First-principles data

bilayer of α-In2Se3-type Ga2Te3 (fourfold side down) on α-In2Se3-type Ga2Te3 (fourfold side up) midway between AcBbA BaAcB and AcBbA CbBaC stacking, stacking sequence read from the bottom up, capital letters denote anions; LDA (remark: not checked against measurements; rough, as the gap is nearly or fully closed; a layer's own planes slip at some shifts, so it may keep its form only by symmetry; a layer's own planes begin to slip between the stable stackings); energy relative to AcBbA BaAcB stacking: 19.48 meV per unit cell
bilayer of α-In2Se3-type Al2Se3 (fourfold side down) on α-In2Se3-type Al2Se3 (fourfold side up) midway between AcBbA BaAcB and AcBbA CbBaC stacking, stacking sequence read from the bottom up, capital letters denote anions; HSE06-D3(BJ) on r2SCAN+rVV10 geometries (remark: not checked against measurements; sensitive to the layer spacing, which this method didn't relax); energy relative to AcBbA BaAcB stacking: 21.21 meV per unit cell